Calculated properties

## (111)/(010) interphase boundary between fcc rhodium and MnP-structure PtSi, written bottom/top, 16:3 surface unit cells matched, mismatch strain up to 2.2%, each crystal twisted by 8° from the previous one (close-packed rows)
DFT-PBEsol results
remark: the same calculation in r2SCAN missed its lab check; an idealized interface
work of adhesion between lower Rh and upper PtSi: 3.80 J/m2

## metal/barrier/metal stack of fcc Rh(111), 6 atomic planes of NaCl-structure TiN(001), and fcc Rh(111), bottom layer first, near-coincidence cell with 16, 11 and 16 surface unit cells, strain no more than 1.6%, twist angles between neighbouring crystals' close-packed directions θ_1 = 4°, θ_2 = 4°, leads mutually twinned
RPBE results
remark: the same calculation in r2SCAN missed its lab check; an idealized interface
work of adhesion per unit area between the lower rhodium crystal and TiN: 1.49 J/m2
interfacial adhesion energy of the top Rh on TiN: 1.51 J/m2

## the bcc Mo(110) / Rh2Si-terminated MnP-type RhSi(101) junction, listed from the bottom up, matched at 8:2 surface cells, strained by up to 2.7%, each crystal's close-packed rows turned from the last one's by 4°
DFT-PBEsol results
remark: the same calculation in r2SCAN missed its lab check; an idealized interface
work of adhesion between lower Mo and upper RhSi: 4.18 J/m2

## (111)/(110) interphase boundary between fcc iridium and Os2Al3-structure Ru2Al3, written bottom/top, 15:3 surface unit cells matched, mismatch strain up to 2.1%, each crystal twisted by 25° from the previous one (close-packed rows)
RPBE results
remark: the same calculation in r2SCAN missed its lab check; an idealized interface
work of adhesion between lower Ir and upper Ru2Al3: 3.41 J/m2